Calculated properties

crystal & symmetry & functional & result \\
\hline
KYSe$_{2}$ & P$\bar{3}$m1 & DFT-PBEsol & ρ 4.152 g/cc; mean nearest-neighbour (NN) spacing 2.973 Å; lattice parameter along the a axis 4.115 Å; lattice constant c 7.798 Å; ⟨d⟩ from the K site to its 6 NNs 3.311 Å \\
V$_{2}$TiTa$_{2}$N$_{5}$ & P3m1 & DFT (r2SCAN) & ρ 9.950 g/cc; mean nearest-neighbour (NN) spacing 2.124 Å; lattice parameter along the a axis 2.859 Å; lattice constant c 13.71 Å; ⟨d⟩ from the Ti site to its 6 NNs 2.150 Å \\